First-principles data

Formula, Functional, Result
As hopping along Si³⁺-O-Si⁴⁺ in amorphous SiO2 with an oxygen vacancy (across 1: Si-O-Si 115°) at -0.1% strain, "HSE06 (VASP, on relaxed structures, hybrid on mesh: True)", "defect formation energy E_form, taking the atom in crystalline silicon as the reference 2.49 eV"
"As for Si in plane 3 (site 1, with 4 Si as neighbours) at a contact of amorphous Ti0.33Si0.67 on Si, sample 4", "r²SCAN (our DFT code, unrelaxed)", energy of segregation from the bulk -0.49 eV; change in electron Schottky barrier height -0.782 eV
"a-Ti0.50Si0.50/Si interface model 1 with B_Si in plane 4 (site 1, 4 Si in the first shell)", "r²SCAN (VASP, relaxed, cells: 2)", energy of segregation from the bulk -0.91 eV; change in electron Schottky barrier height 0.568 eV; excess volume introduced by the dopant -12.2 Å³
isolated HF2Si–OSiF3 molecule, "MP2 (Psi4, basis: cc-pwCVTZ)", reaction energy ΔEr with CF• -1.224 eV